crystal; symmetry; system; functional; remark; result; experiment
Y₃MnAl₃Si₂; P6̄2m; -; AM05; -; magnetic moment per atom 0.2 μ_B/atom; -
Hf₂CSe; P6₃/mmc; +1.6% biaxial strain in the (0001) plane; PET-MAD-S 1.6 (machine-learned potential); -; "energy relative to the unstrained structure 7.933 meV/atom; mean in-plane stress σ_∥ (positive = tensile) 4.963 GPa"; -
MgHg₂ZnTe₄; R3m; -; DFT-LDA; -; DOS within ~0.2 eV of E_F 0.466 states/eV per atom; -
BaAu; Pnma; -; AM05; -; DOS within ~0.2 eV of E_F 0.630 states/eV per atom; -
TiAlCo2; P4/mmm; -; r2SCAN meta-GGA; -; magnetic moment per atom 0.3 μ_B/atom; TiAlCo2 (Heusler): saturation moment per atom = 0.185 μB
K₂CaTa₂O₇; I4/mmm; -; DFT-LDA; -; ΔE_f -3.0 eV/atom; -
Na₂MnSnO₄; P2/m; spins alternating (001) planes; HSE06 hybrid DFT; -; theoretical bandgap 1.7 eV; -
HfVBr₆; P3̄1m; spins parallel; rev-vdW-DF2; -; largest on-site spin moment 2.459 μB; -
CuSbSe; Pmn2₁; -; DFT (PBEsol); -; cell volume per atom 21 A^3/atom; -
Hg₅ZnSe₅Te; P3; -; PET-OMat-S (machine-learned potential); -; lowest ω_opt(Γ) (< 0 if imaginary) 19.87 cm⁻¹; -
Zr₂PdMn₃Al₂; P3m1; -; HSE06 hybrid DFT; -; "DOS within ~0.2 eV of E_F 0.353 states/eV per atom; spin polarization near E_F 1.19 %; largest on-site spin moment 4.332 μB"; -
CoIrGe₂; P2₁; +0.8% uniaxial strain along [001]; mBEEF; -; DOS within ~0.2 eV of E_F 0.323 states/eV per atom; -
VNiSi₃; Cmmm; -; r2SCAN meta-GGA; -; ΔE_f -0.1 eV/atom; -
Mg₃Pd₄Ga₂; P3̄m1; +1.2% biaxial strain in the (0001) plane; HSE12; -; theoretical bandgap 0.0 eV; -
Al₂Se₅; C2/m; -; r2SCAN+D3(BJ); -; average electron effective mass 0.29 mₑ; -
Cu₂CrSe₄; Aem2; -; r2SCAN+rVV10; doubtful: it includes the strain energy of another functional's geometry; ΔE_f -0.2 eV/atom; -